DFT results

formula & system & functional & remark & shortest Ge-Ru distance from the solute [angstrom] & shortest Ge-N distance from the solute [angstrom] & QTAIM charge of the Ge solute [e] & V_Voronoi of the Ge solute [Å3] \\
\hline
Ge at the coincidence interface of Ru(0001) with β-Si3N4(0001) & most stable site, one solute atom per 1.58 nm², matched at 25:3 surface cells, rotated by 30°, Si3N4 strained by 2.6% and 2.6% & r2SCAN & an idealized interface, with no sites tried inside the Si3N4 & 2.57 & 3.22 & 0.22 & 15.3 \\